Relaxed structures from a DFT study of Fe on B's site at the B core of the 30° Shockley partial in BAs (F-43m)

They can include metastable forms and reference structures, such as a clean host or a free molecule. Learned potentials proposed many of the starting structures, and made any amorphous part.

The defect in the perfect supercell (As288B287Fe, charge -2, net moment 3 μB), relaxed in r2SCAN:
576
Lattice="17.5808 -16.5754 0 17.5808 16.5754 0 0 0 13.5337" pbc="T T T"
As 17.579 -14.503 0
B 19.531 -13.814 0.001
As 13.673 -11.737 0.001
As 19.531 -11.742 0.001
B 21.482 -11.054 0
B 15.626 -11.047 0
As 9.766 -8.976 0
As 15.626 -8.977 0
As 21.483 -8.981 0.002
B 11.719 -8.285 0
B 17.578 -8.288 0
B 23.432 -8.291 0
As 11.719 -6.214 0
As 17.577 -6.216 0
As 23.406 -6.214 0.022
B 7.813 -5.523 0
B 13.672 -5.524 0
B 19.527 -5.527 0.001
B 25.34 -5.541 0.007
As 7.813 -3.451 0
As 13.674 -3.453 0
As 19.535 -3.455 0
B 3.904 -2.763 0
B 9.766 -2.76 0
B 15.627 -2.764 0
B 21.488 -2.765 0
B 27.344 -2.705 0.008
As 3.904 -0.691 0
As 9.767 -0.689 0
As 15.629 -0.693 0
As 21.49 -0.693 0
As 27.334 -0.658 0.022
As 33.206 -0.69 -0.001
B 5.858 0 0
B 11.721 0.002 0
B 17.582 -0.002 0
B 23.443 0 0
B 29.301 0.01 0.001
As 5.858 2.071 0
As 11.721 2.074 -0.001
As 17.582 2.07 0
As 23.442 2.072 0
As 29.301 2.077 0.002
B 7.812 2.763 0.001
B 13.677 2.761 0
B 19.536 2.762 0
B 25.393 2.77 0.002
B 31.255 2.769 0.001
As 13.675 4.831 0.001
As 19.535 4.834 0
As 25.393 4.839 0
B 9.767 5.534 0.001
B 15.629 5.524 0.001
B 21.488 5.526 0
B 27.347 5.529 0
As 15.627 7.597 -0.001
As 21.488 7.598 0
B 11.747 8.258 0.04
B 17.582 8.286 0.001
B 23.441 8.291 0
As 17.583 10.359 0.001
As 23.442 10.362 0
B 13.709 11.034 0.04
B 19.536 11.049 0
As 19.532 13.121 0
B 15.617 13.809 0.002
B 17.578 16.575 0.001
As 11.795 10.306 0.117
B 16.601 -13.813 1.692
As 16.601 -11.741 1.692
As 22.464 -11.74 1.691
B 18.553 -11.051 1.692
B 12.695 -11.046 1.693
As 12.695 -8.976 1.692
As 18.553 -8.98 1.693
As 24.419 -8.976 1.69
B 8.79 -8.284 1.692
B 14.648 -8.286 1.692
B 20.504 -8.29 1.694
As 8.791 -6.213 1.691
As 14.648 -6.215 1.692
As 20.492 -6.216 1.702
As 26.378 -6.215 1.679
B 10.743 -5.523 1.691
B 16.6 -5.526 1.692
B 22.433 -5.53 1.704
B 28.347 -5.541 1.729
As 4.883 -3.452 1.691
As 10.743 -3.452 1.691
As 16.604 -3.455 1.691
As 22.463 -3.456 1.693
As 28.325 -3.46 1.679
B 6.836 -2.761 1.692
B 12.697 -2.762 1.691
B 18.557 -2.765 1.692
B 24.422 -2.766 1.684
B 30.277 -2.766 1.689
As 0.976 -0.691 1.692
As 6.836 -0.69 1.692
As 12.698 -0.69 1.691
As 18.559 -0.693 1.691
As 24.419 -0.689 1.693
As 30.275 -0.693 1.69
B 2.929 0 1.692
B 8.79 0.001 1.692
B 14.653 -0.003 1.691
B 20.513 -0.002 1.691
B 26.364 0.032 1.704
B 32.229 0 1.691
As 2.929 2.072 1.692
As 8.791 2.072 1.692
As 14.653 2.068 1.692
As 20.513 2.071 1.691
As 26.364 2.09 1.702
As 32.229 2.071 1.692
B 4.882 2.763 1.692
B 10.744 2.762 1.692
B 16.606 2.76 1.692
B 22.466 2.763 1.692
B 28.323 2.77 1.694
As 10.747 4.833 1.692
As 16.606 4.832 1.691
As 22.465 4.835 1.692
As 28.323 4.839 1.693
B 6.836 5.526 1.691
B 12.711 5.499 1.71
B 18.56 5.524 1.692
B 24.417 5.53 1.692
As 12.71 7.56 1.706
As 18.559 7.596 1.691
As 24.417 7.601 1.691
B 8.793 8.289 1.688
B 14.658 8.282 1.697
B 20.513 8.288 1.692
As 14.689 10.36 1.707
As 20.514 10.36 1.692
B 16.632 11.045 1.71
B 22.466 11.052 1.691
As 16.605 13.119 1.692
B 18.557 13.812 1.693
As 17.579 -14.504 3.384
B 19.532 -13.813 3.384
As 13.671 -11.741 3.384
As 19.533 -11.741 3.384
B 21.486 -11.05 3.383
B 15.624 -11.05 3.384
As 9.766 -8.975 3.384
As 15.624 -8.979 3.384
As 21.487 -8.978 3.383
B 11.718 -8.285 3.384
B 17.576 -8.289 3.384
B 23.44 -8.288 3.382
As 11.718 -6.214 3.383
As 17.571 -6.217 3.387
As 23.438 -6.215 3.382
B 7.815 -5.523 3.382
B 13.67 -5.524 3.383
B 19.52 -5.527 3.389
B 25.399 -5.533 3.376
As 7.814 -3.451 3.383
As 13.673 -3.453 3.383
As 19.533 -3.455 3.385
As 25.399 -3.457 3.379
As 31.253 -3.456 3.381
B 3.907 -2.761 3.384
B 9.767 -2.761 3.383
B 15.627 -2.766 3.382
B 21.488 -2.764 3.384
B 27.356 -2.765 3.376
As 3.907 -0.69 3.384
As 9.767 -0.69 3.383
As 15.629 -0.696 3.382
As 21.488 -0.692 3.385
As 27.346 -0.689 3.382
As 33.206 -0.693 3.383
B -0.002 -0.001 3.384
B 5.86 0.001 3.384
B 11.721 -0.001 3.384
B 17.582 -0.003 3.383
B 23.442 0 3.384
B 29.3 0 3.383
As 5.861 2.073 3.383
As 11.723 2.07 3.384
As 17.583 2.069 3.382
As 23.441 2.074 3.385
As 29.299 2.072 3.384
B 13.681 2.749 3.389
B 7.814 2.764 3.383
B 19.536 2.761 3.383
B 25.391 2.777 3.389
B 31.252 2.763 3.384
As 7.815 4.836 3.382
As 13.682 4.814 3.39
As 19.537 4.833 3.383
As 25.391 4.844 3.387
B 9.77 5.526 3.383
B 15.633 5.519 3.386
B 21.489 5.526 3.383
B 27.346 5.53 3.385
As 9.77 7.599 3.381
As 15.633 7.593 3.385
As 21.49 7.598 3.383
B 11.727 8.282 3.385
B 17.588 8.285 3.386
B 23.442 8.292 3.383
As 11.719 10.36 3.404
As 17.601 10.359 3.391
As 23.445 10.363 3.382
B 13.681 11.045 3.385
B 19.549 11.049 3.39
As 19.537 13.122 3.384
B 15.627 13.81 3.384
B 16.601 -13.813 5.075
As 16.602 -11.742 5.075
As 22.465 -11.74 5.075
B 18.555 -11.051 5.075
B 12.694 -11.048 5.075
As 12.694 -8.977 5.075
As 18.555 -8.979 5.075
As 24.419 -8.976 5.075
B 8.789 -8.283 5.075
B 14.646 -8.287 5.075
B 20.508 -8.289 5.075
As 8.79 -6.213 5.075
As 14.643 -6.215 5.075
As 20.506 -6.216 5.075
As 26.374 -6.215 5.075
B 10.742 -5.523 5.075
B 16.593 -5.527 5.075
B 22.463 -5.529 5.075
B 28.335 -5.533 5.075
As 4.886 -3.451 5.075
As 10.743 -3.452 5.075
As 16.602 -3.455 5.075
As 22.467 -3.455 5.075
As 28.324 -3.457 5.075
B 6.838 -2.76 5.075
B 12.697 -2.763 5.075
B 18.555 -2.764 5.075
B 24.424 -2.767 5.075
B 30.279 -2.766 5.075
As 0.976 -0.691 5.075
As 6.838 -0.689 5.075
As 12.698 -0.693 5.075
As 18.558 -0.692 5.075
As 24.42 -0.693 5.075
As 30.275 -0.693 5.075
B 2.929 0 5.075
B 8.791 0.001 5.075
B 14.655 -0.01 5.075
B 20.511 -0.001 5.075
B 26.373 0.002 5.075
B 32.229 -0.002 5.075
As 2.929 2.072 5.075
As 8.791 2.073 5.075
As 14.657 2.056 5.075
As 20.512 2.071 5.075
As 26.369 2.076 5.075
As 32.229 2.071 5.075
B 4.883 2.764 5.075
B 10.746 2.762 5.075
B 16.608 2.757 5.075
B 22.464 2.764 5.075
B 28.323 2.765 5.075
As 10.746 4.834 5.075
As 16.61 4.829 5.075
As 22.464 4.837 5.075
As 28.322 4.836 5.075
B 6.838 5.526 5.075
B 12.704 5.516 5.075
B 18.563 5.522 5.075
B 24.415 5.536 5.075
As 12.7 7.591 5.074
As 18.564 7.594 5.075
As 24.416 7.604 5.075
B 8.794 8.287 5.075
B 14.655 8.284 5.075
B 20.517 8.288 5.075
As 14.657 10.359 5.075
As 20.526 10.36 5.075
B 16.614 11.047 5.075
B 22.474 11.052 5.075
As 16.605 13.12 5.075
B 18.558 13.812 5.075
As 11.719 10.36 6.746
As 17.579 -14.504 6.767
B 19.532 -13.813 6.767
As 13.671 -11.741 6.767
As 19.533 -11.741 6.767
B 15.624 -11.05 6.767
B 21.486 -11.05 6.767
As 9.766 -8.975 6.767
As 15.624 -8.979 6.766
As 21.487 -8.978 6.767
B 11.718 -8.285 6.767
B 17.576 -8.289 6.766
B 23.44 -8.288 6.768
As 11.718 -6.214 6.767
As 17.571 -6.217 6.763
As 23.438 -6.216 6.768
B 7.815 -5.523 6.768
B 13.67 -5.524 6.768
B 19.52 -5.527 6.761
B 25.399 -5.533 6.775
As 7.814 -3.451 6.767
As 13.673 -3.453 6.767
As 19.533 -3.455 6.765
As 25.399 -3.457 6.772
As 31.253 -3.457 6.769
B 3.907 -2.761 6.767
B 9.767 -2.761 6.767
B 15.627 -2.765 6.768
B 21.488 -2.764 6.766
B 27.356 -2.765 6.775
As 3.907 -0.689 6.767
As 9.767 -0.69 6.767
As 15.629 -0.696 6.768
As 21.488 -0.692 6.766
As 27.346 -0.689 6.768
As 33.206 -0.693 6.768
B -0.002 -0.001 6.767
B 5.86 0.002 6.767
B 11.721 -0.001 6.766
B 17.582 -0.003 6.768
B 23.442 0 6.767
B 29.3 0 6.768
As 5.86 2.073 6.767
As 11.723 2.07 6.766
As 17.583 2.069 6.768
As 23.441 2.073 6.766
As 29.299 2.072 6.767
B 13.681 2.749 6.761
B 7.814 2.764 6.767
B 19.536 2.761 6.768
B 25.391 2.777 6.762
B 31.252 2.763 6.767
As 7.815 4.836 6.767
As 13.682 4.815 6.759
As 19.537 4.833 6.768
As 25.391 4.844 6.763
B 9.77 5.525 6.767
B 15.633 5.519 6.764
B 21.489 5.526 6.768
B 27.346 5.53 6.766
As 9.77 7.598 6.769
As 15.633 7.592 6.765
As 21.49 7.598 6.768
B 11.728 8.281 6.764
B 17.588 8.285 6.764
B 23.442 8.292 6.768
As 17.601 10.359 6.759
As 23.445 10.363 6.768
B 13.681 11.045 6.764
B 19.549 11.049 6.761
As 19.537 13.122 6.766
B 15.627 13.81 6.767
As 20.492 -6.216 8.449
B 22.433 -5.53 8.447
B 28.348 -5.542 8.42
B 26.364 0.031 8.447
As 26.365 2.09 8.449
B 12.712 5.499 8.439
As 12.71 7.559 8.443
As 14.689 10.36 8.443
B 16.632 11.045 8.44
B 16.601 -13.813 8.458
As 16.601 -11.741 8.458
As 22.464 -11.74 8.459
B 18.553 -11.051 8.458
B 12.695 -11.046 8.458
As 12.695 -8.976 8.458
As 18.553 -8.98 8.457
As 24.419 -8.976 8.46
B 8.79 -8.284 8.459
B 14.648 -8.286 8.458
B 20.504 -8.29 8.457
As 8.791 -6.213 8.46
As 14.648 -6.215 8.459
As 26.378 -6.215 8.471
B 10.743 -5.523 8.459
B 16.6 -5.526 8.458
As 4.883 -3.452 8.459
As 10.743 -3.452 8.459
As 16.604 -3.455 8.459
As 22.464 -3.456 8.457
As 28.325 -3.461 8.471
B 6.836 -2.761 8.459
B 12.697 -2.762 8.459
B 18.557 -2.765 8.459
B 24.422 -2.766 8.467
B 30.277 -2.766 8.462
As 0.976 -0.691 8.458
As 6.836 -0.69 8.459
As 12.698 -0.69 8.459
As 18.559 -0.693 8.459
As 24.419 -0.689 8.457
As 30.275 -0.694 8.461
B 2.929 0 8.458
B 8.79 0.001 8.458
B 14.652 -0.003 8.459
B 20.513 -0.002 8.459
B 32.229 0 8.459
As 2.929 2.072 8.458
As 8.79 2.072 8.458
As 14.653 2.068 8.458
As 20.513 2.071 8.459
As 32.229 2.071 8.459
B 4.882 2.763 8.458
B 10.744 2.762 8.457
B 16.607 2.76 8.458
B 22.466 2.763 8.459
B 28.323 2.77 8.457
As 10.747 4.833 8.458
As 16.606 4.832 8.459
As 22.465 4.835 8.459
As 28.323 4.839 8.457
B 6.836 5.526 8.459
B 18.56 5.524 8.459
B 24.417 5.53 8.459
As 18.559 7.596 8.459
As 24.417 7.601 8.459
B 8.793 8.289 8.461
B 14.658 8.282 8.452
B 20.513 8.288 8.459
As 20.514 10.36 8.459
B 22.466 11.052 8.459
As 16.605 13.12 8.458
B 18.557 13.812 8.458
As 11.796 10.305 10.032
B 19.531 -13.814 10.15
As 13.673 -11.737 10.15
As 19.531 -11.742 10.149
B 21.482 -11.054 10.15
As 21.483 -8.981 10.148
B 23.432 -8.292 10.15
As 17.577 -6.216 10.15
As 23.407 -6.215 10.129
B 19.527 -5.527 10.149
B 25.34 -5.541 10.143
B 27.344 -2.706 10.144
As 27.334 -0.659 10.129
B -0.003 0 10.149
B 29.301 0.01 10.15
As 29.301 2.077 10.149
B 7.812 2.763 10.149
B 25.393 2.77 10.149
As 13.675 4.831 10.149
B 9.767 5.534 10.148
B 15.629 5.524 10.149
B 11.748 8.258 10.108
B 17.582 8.286 10.15
As 17.583 10.359 10.149
B 13.71 11.033 10.108
B 15.617 13.809 10.149
As 17.579 -14.503 10.15
B 15.626 -11.047 10.15
As 9.766 -8.976 10.15
As 15.626 -8.977 10.15
B 11.719 -8.285 10.15
B 17.578 -8.288 10.15
As 11.719 -6.214 10.151
B 7.813 -5.523 10.151
B 13.672 -5.524 10.15
As 7.813 -3.451 10.151
As 13.673 -3.453 10.15
As 19.535 -3.455 10.15
As 25.404 -3.46 10.156
As 31.245 -3.461 10.155
B 3.904 -2.763 10.15
B 9.766 -2.76 10.151
B 15.627 -2.764 10.15
B 21.488 -2.765 10.151
As 3.904 -0.691 10.15
As 9.767 -0.689 10.15
As 15.629 -0.693 10.15
As 21.49 -0.693 10.15
As 33.207 -0.69 10.152
B 5.858 0 10.15
B 11.721 0.002 10.15
B 17.582 -0.002 10.15
B 23.443 0 10.151
As 5.858 2.071 10.15
As 11.721 2.074 10.151
As 17.582 2.07 10.15
As 23.442 2.072 10.15
B 13.677 2.761 10.15
B 19.536 2.762 10.15
B 31.255 2.769 10.15
As 7.812 4.834 10.151
As 19.535 4.834 10.151
As 25.393 4.839 10.15
B 21.488 5.526 10.151
B 27.347 5.529 10.15
As 9.771 7.607 10.155
As 15.627 7.597 10.15
As 21.488 7.598 10.151
B 23.441 8.291 10.151
As 23.442 10.362 10.151
B 19.535 11.049 10.151
As 19.532 13.121 10.151
B 16.608 -13.801 11.842
As 22.452 -11.757 11.842
As 16.607 -11.734 11.842
B 12.696 -11.047 11.842
B 18.557 -11.046 11.842
As 12.696 -8.976 11.842
As 18.557 -8.976 11.842
As 24.397 -9.013 11.842
B 8.79 -8.285 11.842
B 14.648 -8.286 11.842
B 20.508 -8.288 11.842
B 26.322 -8.315 11.842
As 26.227 -6.266 11.842
As 8.79 -6.213 11.842
As 14.648 -6.215 11.842
As 20.506 -6.215 11.842
B 10.743 -5.523 11.842
B 16.6 -5.526 11.842
B 22.455 -5.528 11.842
Fe 28.324 -5.523 11.841
As 4.882 -3.452 11.842
As 10.743 -3.451 11.842
As 16.604 -3.454 11.842
As 22.468 -3.456 11.842
As 28.324 -3.298 11.843
B 6.836 -2.761 11.842
B 12.697 -2.761 11.842
B 18.558 -2.764 11.842
B 24.421 -2.765 11.842
B 30.286 -2.707 11.842
As 0.971 -0.695 11.842
As 6.836 -0.689 11.842
As 12.698 -0.69 11.842
As 18.559 -0.692 11.842
As 24.421 -0.693 11.842
As 30.303 -0.659 11.842
B 2.923 -0.005 11.842
B 8.79 0.003 11.842
B 14.652 -0.002 11.842
B 20.513 -0.002 11.842
B 26.371 0.011 11.842
B 32.244 0.03 11.842
As 2.923 2.065 11.842
As 8.791 2.075 11.842
As 14.652 2.069 11.842
As 20.513 2.071 11.842
As 26.369 2.078 11.842
As 32.241 2.088 11.842
B 4.872 2.752 11.842
B 10.744 2.768 11.842
B 16.606 2.761 11.842
B 22.466 2.764 11.842
B 28.324 2.767 11.842
As 10.745 4.842 11.842
As 16.604 4.834 11.842
As 22.465 4.835 11.842
As 28.323 4.837 11.842
B 6.813 5.502 11.842
B 12.702 5.532 11.842
B 18.559 5.525 11.842
B 24.417 5.53 11.842
As 12.694 7.605 11.841
As 18.558 7.597 11.842
As 24.417 7.6 11.842
B 14.65 8.287 11.841
B 20.511 8.288 11.842
As 14.641 10.359 11.841
As 20.513 10.36 11.842
B 16.597 11.043 11.842
B 22.465 11.052 11.842
As 16.595 13.117 11.842
B 18.55 13.809 11.842
As 25.403 -3.46 13.528
As 31.244 -3.461 13.529
As 7.812 4.834 13.532
As 9.77 7.608 13.528
